Cu2S4SiSr in I222, #23 was studied in r²SCAN, where its splitting of the top two valence bands equals 1.37 eV.
Within r²SCAN, LaO4Ta in P2/c, #13 is found to have a splitting of the top two valence bands of 0.15 eV.
KGe in I41/acd was studied in r²SCAN, where its splitting of the top two valence bands equals 0.18 eV.
Within r²SCAN+rVV10, ordered Cs0.25Rb0.5K0.25Br in P2/m, #10 is found to have a splitting of the top two valence bands of 0.00 eV.
Within r²SCAN+rVV10, CuFrS3 in C2/c, #15 is found to have a splitting of the top two valence bands of 0.39 eV.
Within r²SCAN+rVV10, Br6Cs2NaTm elpasolite is found to have a splitting of the top two valence bands of 0.00 eV.
Within r²SCAN+rVV10, Ag3Se4TiTl in P-43m, #215 is found to have a splitting of the top two valence bands of 0.00 eV.
Within r²SCAN+rVV10, ClPSe3 in P21, #4 is found to have a splitting of the top two valence bands of 0.00 eV.
NbPoRb3Se3 in R3m, #160 was studied in r²SCAN+rVV10, where its splitting of the top two valence bands equals 0.00 eV.
Ge3KO9Ta in P-6c2, #188 was studied in r²SCAN, where its splitting of the top two valence bands equals 0.02 eV.
Within r²SCAN+rVV10, Li3CuAt4 in I-42m is found to have a splitting of the top two valence bands of 0.00 eV.
Cl2FOP in P21/c, #14 was studied in r²SCAN+rVV10, where its splitting of the top two valence bands equals 0.00 eV.
C7H9NO2 in P-1, #2 was studied in r²SCAN+rVV10, where its splitting of the top two valence bands equals 0.06 eV.
F3Fr2Rb in Immm, #71 was studied in r²SCAN, where its splitting of the top two valence bands equals 0.00 eV.
Within r²SCAN+rVV10, BrIZn in Ima2, #46 is found to have a splitting of the top two valence bands of 0.04 eV.
Within r²SCAN, Be2Te3Zn in Cc, #9 is found to have a splitting of the top two valence bands of 0.00 eV.